hexagonal-diamond germanium, (0001) surface plane, H-terminated 6.7 Å slab | PBE | γ (relative to bulk and molecular H₂) 0.275 J/m²
GeSi (space group Iba2, no. 45), (100) surface plane, H-terminated 13.5 Å slab | PBEsol | γ (relative to bulk and molecular H₂) 0.241 J/m²
3C-silicon carbide (space group F-43m, no. 216), (110) surface plane, H-terminated 4.7 Å slab | PET-MAD-S 1.6+D3(BJ) (machine-learned potential) | γ (relative to bulk and molecular H₂) 0.262 J/m²
zinc-blende GeSn, (110) surface plane, H-terminated 6.6 Å slab | PBE | γ (relative to bulk and molecular H₂) 0.386 J/m²
R8 silicon, (10-10) surface plane, H-terminated 6.1 Å slab | PET-OMat-S (machine-learned potential) | γ (relative to bulk and molecular H₂) 0.007 J/m²